At the r2SCAN level, an O atom (bonded to 4 In; 3.25 Å from the defect) at an O vacancy (charge 0; the missing O was bonded to 3 In; nearest metals In at 1.9 Å, In at 2.0 Å, In at 2.3 Å, In at 3.5 Å and In at 3.8 Å) in amorphous InGaZnO_x (In/Ga/Zn molar ratio 10/1/1) (remark: such values missed their lab check; a learned potential made the glass; it may ionize in a larger cell) shows a ¹⁷O NMR quadrupolar coupling parameter C_Q of 3.08 MHz and a quadrupolar asymmetry parameter ηQ of 0.32. At the LAK on r2SCAN geometries level, an O atom (bonded to 1 In and 3 Zn; 3.35 Å from the defect) at interstitial H (charge +1; as a hydroxyl; nearest metals Zn at 2.3 Å, Zn at 2.6 Å, Zn at 2.6 Å, Zn at 2.7 Å and Ga at 2.8 Å) in a-InGaZnO4 (remark: such values missed their lab check; a learned potential made the glass) shows a ¹⁷O NMR quadrupolar coupling parameter C_Q of 3.26 MHz. According to LAK on r2SCAN geometries, an O atom (bonded to 1 In and 2 Ga at 1.86 to 2.14 Å) in amorphous indium-gallium oxide (1:1 In:Ga) (defect-free, quenched sample 1) (remark: such values missed their lab check; a learned potential made the glass) has a ¹⁷O NMR quadrupolar coupling parameter C_Q of 4.12 MHz. According to HSE06 on r2SCAN geometries, an O atom (bonded to 1 In and 3 Zn; 3.94 Å from the defect) at interstitial H (charge +1; as a hydroxyl; nearest metals Zn at 2.3 Å, Zn at 2.4 Å, In at 2.7 Å, In at 2.8 Å and Ga at 2.9 Å) in amorphous InGaZnO_x (In/Ga/Zn molar ratio 4/2/3) (remark: such values missed their lab check; a learned potential made the glass; the structure isn't a minimum in HSE06; includes a lasting rearrangement of the glass) has a ¹⁷O NMR quadrupolar coupling parameter C_Q of -1.48 MHz.